Al<sub>6</sub>NiCuRh<sub>4</sub> (C2/m) by MS-PBEl (remark: doubtful: it includes the strain energy of another functional's geometry) → enthalpy of formation -0.92 eV per atom
ZrTi2VN4 (F222), neutral Ti vacancy (site 2 of 2), 32-atom cell by DFT-PBEsol → D(E) averaged from about 0.4 eV below to about 0.4 eV above E<sub>F</sub> 0.454 states/eV per atom, total magnetic moment per cell 0.089 μB, maximum atom-resolved spin moment 1.010 μB
CuAgCa<sub>4</sub>N<sub>2</sub> (Amm2), (110) face, 7.1 Å film by DFT-PBEsol → workfunction 3.34 eV
FeZr<sub>6</sub>As<sub>2</sub> (P-62m) by mBEEF → average volume per atom 19.0 A^3/atom
V2RhPt (Cmmm), neutral V-on-Pt antisite, 32-atom cell by optPBE-vdW → D(E) averaged from about 0.4 eV below to about 0.4 eV above E<sub>F</sub> 1.027 states/eV per atom
Rb4HfTe4 (I-42m) by DFT-PBEsol (remark: without LO-TO splitting) → highest optical phonon frequency at Γ 192 cm^-1
Al<sub>7</sub>Ni<sub>4</sub>Co<sub>3</sub> (Pm), neutral Co-on-Ni antisite defect (site 1 of 4), 28-atom cell by r2SCAN+rVV10 (remark: doubtful: the cells may be in different spin or electronic states, so their differences needn't come from the stated change) → D(E) averaged from about 0.4 eV below to about 0.4 eV above E<sub>F</sub> 0.350 states/eV per atom
Sn<sub>5</sub>Te<sub>7</sub> (P-3m1), P dopant on a Te site (site 1 of 4), 1 in 21 by r2SCAN+rVV10 → substitutional energy 0.82 eV
Al<sub>3</sub>In<sub>2</sub>P<sub>4</sub>Sb (Cm) by DFT-PBEsol → modulus of rigidity (Hill average) 35.85 GPa, modulus of elasticity (Hill average) 92.02 GPa, Voigt-Reuss-Hill Poisson ratio ν<sub>VRH</sub> 0.283, Vickers hardness (empirical model) 5.413 GPa, aggregate compressional wave velocity V<sub>P</sub> 5.525 km/s
Ti<sub>4</sub>Sr<sub>4</sub>O<sub>11</sub> (Pmm2) by DFT-r2SCAN → a-axis lattice constant 5.542 angstrom, lattice parameter b 7.807 angstrom, c lattice constant 5.544 angstrom, theoretical density 4.971 g cm⁻³, mean nearest-neighbour distance 2.088 angstrom, mean bond length at the Ti site for 5-fold coordination 1.951 angstrom
Y<sub>3</sub>LaO<sub>6</sub> (Cm) by MS-PBEl (remark: doubtful: it includes the strain energy of another functional's geometry) → La<sub>2</sub>O<sub>3</sub>–Y<sub>2</sub>O<sub>3</sub> mixing energy (P-3m1 endmembers as reference) 15.72 meV per atom
PtSnS<sub>2</sub>Se<sub>2</sub> (Cm), 2D sheet, 2 layers by rVV10 → cleavage energy 0.43 J/m²